DFT results

Calculations on the third saddle point along the reaction path for Si–Ge bond rupture by HF in water-solvated Si(GeH₃)(SiH₃)(OH)-GeH₃ (cluster model for SiGe) (3 further explicit waters, etchant at 1 mol/L, associative path; at this point: 2 H transfers) with B3LYP-D4/C-PCM yield a length of the Si–Ge bond to the leaving group of 4.156 Å and a magnitude of the imaginary frequency ν‡ of 1141 cm^-1.
Calculations on the second saddle point along the reaction path for Si–Ge bond rupture by HF in water-solvated Si(GeH₃)(OH)₂-GeH₃ (cluster model for SiGe) (6 further explicit waters, etchant at 1 mol/L, associative path; at this point: Si-Ge breaks) with B3LYP-D4/C-PCM yield a length of the Si–Ge bond to the leaving group of 3.067 Å and a magnitude of the imaginary frequency ν‡ of 86 cm^-1.